At the PET-OMat-S+D3(BJ) (machine-learned potential) level, monoclinic Br1 Cl3 K1 Na2 Tl1 (space group Pm, monoclinic) shows a bulk modulus of 22 GPa.

At the B3LYP level, trigonal B1 Ga2 P3 (space group P3m1, trigonal) (+2.4% axial strain along [0001] at fixed cross-section) shows a calculated band gap of 2.13 eV.

According to DFT (r2SCAN), monoclinic Ca1 Co3 Cu3 La3 Li2 (space group C2, monoclinic) has a density of 5.709 g/cm³, a mean distance to the nearest neighbour of 2.536 Å, a lattice constant a of 8.236 Å, a lattice constant b of 11.36 Å, a lattice constant c of 5.356 Å and a β of the conventional cell of 103.4 °.

According to DFT (r2SCAN), InAl3NSb3 (space group R3m) (remark: without LO-TO splitting) has a top optical phonon of 529 cm⁻¹.

At the r²SCAN+SOC level, tetragonal Cu1 Ge2 Pt1 Sr1 (space group I-4m2, tetragonal) shows a calculated band gap of 0.00 eV.

At the MACE-MPA-0+D3(BJ) (machine-learned potential) level, In2GaAlAs3P (space group Cm) (+2% biaxial strain in the (001) plane) (remark: without LO-TO splitting) shows a top optical phonon of 339 cm⁻¹.

According to hybrid DFT (HSE06), trigonal Ga4 P3 Sb1 (space group P3m1, trigonal) has an energy of formation of -0.37 eV per atom.

At the DFT (r2SCAN) level, Al4P2AsSb (space group Amm2) shows a calculated band gap of 0.74 eV.